First-principles data

Crystal & Symmetry & Functional & Result \\
\hline
PtRhMg₂ & No. 123 & DFT (r2SCAN) & average net Bader charge per Mg atom 1.61 e; average net Bader charge per Rh atom -1.57 e; average net Bader charge per Pt atom -1.64 e \\
Zn₄ScCa & No. 47 & DFT (r2SCAN) & spectral width of the hyperbolic regime 0.00 eV; absorptive part ε_2 of the interband dielectric function averaged from 800 to 2500 nm 36 \\
MnLa₂N₄ & No. 62 & DFT (r2SCAN) & formation energy -1.16 eV/atom \\
TlScSnCl6 & P312 & r2SCAN+rVV10 & VB1–VB2 splitting 0.72 eV \\